| crystal | case | method | remark | 0 K thermochemical threshold energy [eV] |
|---|---|---|---|---|
| gas-phase dissociative ionization e⁻ + Ti(MeCp)Cl3 → Ti(MeCp)Cl2 + Cl⁺ + 2 e⁻ | - | B2GP-PLYP-D3(BJ)//ωB97X-D3(BJ) | not checked against measurements | 16.78 |
| gas-phase dissociative ionization e⁻ + BCl(OiPr) → BCl + OiPr⁺ (rearranged) + 2 e⁻ | - | CCSD(T)//ωB97X-D3(BJ) | not checked against measurements | 9.79 |
| gas-phase dissociative electron attachment e⁻ + InMe2I → InMe2⁻ + I | - | CCSD(T)//ωB97X-D3(BJ) | not checked against measurements | 1.83 |
| dissociative electron capture by gaseous MgClBr to give MgCl⁻ and atomic bromine | - | B2GP-PLYP-D3(BJ)//ωB97X-D3(BJ) | not checked against measurements | 2.57 |
| gas-phase dissociative ionization e⁻ + GeCl2(PMe3) → GeCl(PMe3)⁺ + Cl + 2 e⁻ | - | PBE0-D3(BJ)//ωB97X-D3(BJ) | not checked against measurements | 10.02 |
| the gas-phase ion-pair formation e⁻ + PhNO2 → C6H4NO2⁺ (SMILES O=[N+]([O-])c1[c]cccc1) (rearranged) + H⁻ + e⁻ | parent molecule: nitrobenzene | r2SCAN-D4//ωB97X-D3(BJ) | not checked against measurements | 11.60 |
| gas-phase electron–YHCl2 collision process yielding the YHCl⁺ fragment ion, a neutral Cl atom and 2 free electrons | - | r2SCAN-D4//ωB97X-D3(BJ) | not checked against measurements | 11.72 |
| the gas-phase dissociative electron attachment e⁻ + SiMe3(NiPr2) → SiMe2(NiPr2) + CH3⁻ | - | r2SCAN-D4//ωB97X-D3(BJ) | not checked against measurements | 3.64 |
| ion-pair production in the gas phase (e + RuF(CO) → Ru(CO)⁺ + F⁻ + e) | - | PBE0-D3(BJ)//ωB97X-D3(BJ) | not checked against measurements | 8.63 |
| the gas-phase dissociative electron attachment e⁻ + iPrCpH → iPrCp + H⁻ | parent molecule: 1-isopropylcyclopentadiene | PBE0-D3(BJ)//ωB97X-D3(BJ) | not checked against measurements | 2.69 |
| ion-pair production in the gas phase (e + CH2SH → H2CS⁺ + H⁻ + e) | parent molecule: sulfanylmethyl radical | B2GP-PLYP-D3(BJ)//ωB97X-D3(BJ) | not checked against measurements | 10.55 |
| ion-pair production in the gas phase (e + AlF3(CO) → AlF2(CO)⁺ + F⁻ + e) | - | CCSD(T)//ωB97X-D3(BJ) | not checked against measurements | 10.94 |
| gas-phase dissociative ionization e⁻ + HfCp(OH)3 → Hf(OH)3 + Cp⁺ + 2 e⁻ | - | ωB97M-V//ωB97X-D3(BJ) | not checked against measurements | 12.50 |
| gas-phase dissociative ionization e⁻ + Hf(OMe)3(SMe) → Hf(OMe)2(SMe) + OCH3⁺ (rearranged) + 2 e⁻ | - | B2GP-PLYP-D3(BJ)//ωB97X-D3(BJ) | not checked against measurements | 12.46 |
| gas-phase dissociative electron attachment e⁻ + MgCl(NEt2) → MgCl⁻ + NEt2 | - | PBE0-D3(BJ)//ωB97X-D3(BJ) | not checked against measurements | 1.31 |
| the gas-phase dissociative electron attachment e⁻ + PO2H → PO2 + H⁻ | - | r2SCAN-D4//ωB97X-D3(BJ) | not checked against measurements | 2.57 |
| gas-phase DEA reaction COCl2 + e⁻ → ClCO + Cl⁻ | - | ωB97M-V//ωB97X-D3(BJ) | not checked against measurements | -0.29 |
| the gas-phase dissociative ionization e⁻ + SnHCl2 → SnHCl⁺ (rearranged) + Cl + 2 e⁻ | - | CCSD(T)//ωB97X-D3(BJ) | not checked against measurements | 10.93 |
| the gas-phase dissociative electron attachment e⁻ + SeO2Cl2 → SeO2Cl + Cl⁻ | - | ωB97M-V//ωB97X-D3(BJ) | not checked against measurements | -1.59 |
| the gas-phase dissociative electron attachment e⁻ + SnMeCl2 → SnCl2⁻ + CH3 | - | PBE0-D3(BJ)//ωB97X-D3(BJ) | not checked against measurements | -0.62 |
| gas-phase ion-pair formation e⁻ + SeH(OMe) → SeH⁻ + OCH3⁺ (rearranged) + e⁻ | - | CCSD(T)//ωB97X-D3(BJ) | not checked against measurements | 7.20 |
| gas-phase ion-pair formation e⁻ + RhCp2 → RhCp⁺ + Cp⁻ + e⁻ | - | PBE0-D3(BJ)//ωB97X-D3(BJ) | not checked against measurements | 8.53 |
| gas-phase DEA reaction OsO2Cl + e⁻ → OsOCl + O⁻ | - | B2GP-PLYP-D3(BJ)//ωB97X-D3(BJ) | not checked against measurements; includes a large, rough spin-orbit shift | 4.79 |
| gas-phase electron-impact dissociative ionization GeFBr + e⁻ → F⁺ + GeBr + 2e⁻ | - | r2SCAN-D4//ωB97X-D3(BJ) | not checked against measurements | 22.91 |
| gas-phase dissociative ionization e⁻ + GaH(NEtMe) → GaH + NEtMe⁺ (rearranged) + 2 e⁻ | - | B2GP-PLYP-D3(BJ)//ωB97X-D3(BJ) | not checked against measurements | 6.88 |
| gas-phase dissociative ionization e⁻ + CoMe(CO) → Co(CO)⁺ + CH3 + 2 e⁻ | - | CCSD(T)//ωB97X-D3(BJ) | not checked against measurements | 9.75 |
| dissociative electron capture by gaseous CF3CF2CHF2 to give CHF2CFCF3⁻ and atomic fluorine | parent molecule: 1,1,1,2,2,3,3-heptafluoropropane | PBE0-D3(BJ)//ωB97X-D3(BJ) | not checked against measurements | 2.64 |
| gas-phase dissociative ionization e⁻ + SiEt2Cl2 → SiEt2Cl⁺ + Cl + 2 e⁻ | - | PBE0-D3(BJ)//ωB97X-D3(BJ) | not checked against measurements | 11.41 |
| gas-phase electron-impact dissociative ionization AlH2(NH2) + e⁻ → H⁺ + AlH(NH2) + 2e⁻ | - | r2SCAN-D4//ωB97X-D3(BJ) | not checked against measurements | 17.07 |
| gas-phase ion-pair formation e⁻ + LaMe → La⁺ + CH3⁻ + e⁻ | - | B2GP-PLYP-D3(BJ)//ωB97X-D3(BJ) | not checked against measurements; an atom's spin-orbit lowering may be too small | 8.30 |
| dissociative ionization of gaseous PdI by electron impact to give Pd + I⁺ + 2 e⁻ | - | ωB97M-V//ωB97X-D3(BJ) | not checked against measurements; includes a large, rough spin-orbit shift | 12.21 |
| the gas-phase dissociative ionization e⁻ + MoCp2Me2 → MoCpMe2 + Cp⁺ + 2 e⁻ | - | PBE0-D3(BJ)//ωB97X-D3(BJ) | not checked against measurements; a ground state's spin is unsure | 11.76 |